* orthorhombic SrAg [Pnma, no. 62]: r2SCAN meta-GGA real part of the dielectric function at 633 nm -8.6, optical dielectric constant (imaginary part, 633 nm) 9.0
* Ca4RhIn [C2/c]: r2SCAN meta-GGA plasma energy 2.34 eV, rms electron group velocity at EF 3.95 ×10⁵ m/s, λ × ρ0 37.7 ×10⁻¹⁶ Ω m², minimum plasma frequency 2.08 eV, largest principal plasma frequency 2.58 eV, product of bulk resistivity and mean free path (ρ0λ) along the optimal axis 31.6 ×10⁻¹⁶ Ω m²
* cubic VMnRuAl [F-43m, no. 216], Mössbauer hyperfine parameters of 99Ru: r2SCAN meta-GGA Ru IS vs. Ru metal -0.10 mm/s, Ru quadrupole coupling constant 0.00 mm/s
* orthorhombic Y2AcS4 [Cmcm, no. 63]: r2SCAN meta-GGA closest Y–S contact distance 2.70 Å, closest Ac–S contact distance 2.97 Å
* Co5Si [P4/mmm]: r2SCAN meta-GGA formation energy -0.10 eV per atom
* orthorhombic CsNaHfO3 [Cmcm, no. 63]: r2SCAN meta-GGA EFG Vzz (Cs) 15.1 ×10²¹ V/m², electric field gradient asymmetry η at the cesium nucleus 0.09, Cs NQCC (absolute value) 1.26 MHz, highest-frequency Cs NQR line 0.269 MHz, EFG Vzz (Na) -0.47 ×10²¹ V/m², electric field gradient asymmetry η at the sodium nucleus 0.34
* Sc2ZrRu3Si3 [Amm2]: r2SCAN meta-GGA n(Sc 3d) per atom summed over filled states 1.9, barycentre of the filled part of the Sc 3d band referenced to the Fermi energy -2.35 eV, n(Zr 4d) per atom summed over filled states 3.1, barycentre of the filled part of the Zr 4d band referenced to the Fermi energy -2.74 eV, n(Ru 4d) per atom summed over filled states 7.4, barycentre of the filled part of the Ru 4d band referenced to the Fermi energy -2.69 eV
* C7H6AgF3N2O2 [P-1]: r2SCAN+rVV10 elastic modulus c24 1.0 GPa, elastic modulus c25 1.8 GPa, elastic modulus c26 -0.5 GPa, elastic modulus c34 -4.9 GPa, elastic modulus c35 0.4 GPa, elastic modulus c36 1.0 GPa
* monoclinic LaMg11Cu [C2/m, no. 12]: r2SCAN meta-GGA formation energy -0.07 eV per atom
* orthorhombic Am2Pd2Zn [Immm, no. 71]: r2SCAN meta-GGA formation energy -0.64 eV per atom
* monoclinic Y8NiZn2 [C2/m, no. 12]: r2SCAN meta-GGA closest Y–Zn contact distance 2.83 Å, closest Y–Ni contact distance 2.92 Å
* SrLaRh2Ga4 [Amm2]: r2SCAN meta-GGA n(Ga 4s) per atom summed over filled states 1.2, barycentre of the filled part of the Ga 4s band referenced to the Fermi energy -6.53 eV, n(Ga 4p) per atom summed over filled states 2.1, barycentre of the filled part of the Ga 4p band referenced to the Fermi energy -2.76 eV
* monoclinic KTlOsCl6 [C2, no. 5]: r2SCAN+rVV10 atomic volume 28.7 A^3/atom
* hexagonal Co5Si3 [P63/mcm, no. 193]: r2SCAN meta-GGA closest Co–Si contact distance 2.27 Å, smallest cobalt–cobalt separation d_min 2.31 Å
* monoclinic Ta3CS3 [P21/m, no. 11]: r2SCAN meta-GGA interband ε2 at 3 eV 9.2, interband ε2 at 5 eV 8.0
* tetragonal CrCo2Rh [I-4m2, no. 119]: r2SCAN meta-GGA site-projected magnetic moment of Cr -2.81 μB, site-projected magnetic moment of Rh 0.53 μB